DFT results

lone Ru atom adsorbed on Cu(111) with both in-plane lattice constants expanded by 1.5% | RPBE (remark: not checked against measurements) | hopping barrier along the easiest diffusion direction 0.016 eV
a single W adatom on W(110) with Mn in a quarter of its top layer | RPBE (remark: not checked against measurements; the added element's arrangement is assumed) | hopping barrier along the easiest diffusion direction 1.234 eV | surface exchange barrier 2.274 eV
individual ruthenium adatom on a two-monolayer pseudomorphic tungsten film on Mo(110) | DFT (PBEsol) (remark: not checked against measurements; the added element's arrangement is assumed) | hopping barrier along the easiest diffusion direction 0.884 eV
Pt adatom on Ru(0001) | RPBE (remark: the same calculation in r2SCAN+rVV10 missed its lab check on barriers) | hopping barrier along the easiest diffusion direction 0.235 eV
single Mo adatom on the Ta(110) surface whose outermost layer is one-quarter Pd | RPBE (remark: not checked against measurements; the added element's arrangement is assumed) | hopping barrier along the easiest diffusion direction 1.019 eV | surface exchange barrier 0.994 eV